DFT results

| crystal | system | theory | remark | deformation energy of the surface [eV] | deformation energy of the adsorbate [eV] | interaction energy of the deformed adsorbate and surface [eV] | nonlocal dispersion term of the adsorption energy [eV] | zero-point energy change on adsorption [eV] | highest harmonic wavenumber of the adsorbate [cm-1] |
|---|---|---|---|---|---|---|---|---|---|
| TaCl5 adsorbate on non-crystalline SiO2 with an areal density of 4.1 Si-CH3 groups per nm² | molecular adsorption, coverage 0.69 nm⁻² | r2SCAN+rVV10 | one small patch, and a learned potential made the glass | 0.25 | 0.38 | -1.18 | -0.43 | 0.02 | 405 |